Simulation summary

Within PBEsol ΔSCF on r2SCAN+rVV10 geometries, a surface Hf atom (bonded to 6 F, and to N of the adsorbate; 0.2 Å below the adsorbate-free surface's top heavy atom) beside intact adsorbed HfCp(NMe2)3 on fluorinated (-111) face of monoclinic-phase HfO2 carrying 18.3 fluorine atoms per square nanometer (coverage 0.76 per nm²) (remark: its lab check passed, but had no case like this; the surface is metastable, as it has a lower form; its calibration, in a metal, may not carry over; a bond of the surface opens; less sure, as electrons probably drifted into a level that the hole pulls down; less sure for a transition metal in a compound) is found to have a Hf 4f7/2 core ionization energy (relative to the vacuum level of the surface with no adsorbate, calibrated using one experimental peak) of 24.65 eV.